## BaAl₂O₇B₂ (R32), La dopant on a Ba site, growth conditions most conducive to defect formation
r²SCAN with HSE06 band edges results
remark: further charges may be stable
defect formation energy ΔHD,q (q = +1, EF = EV): -2.74 eV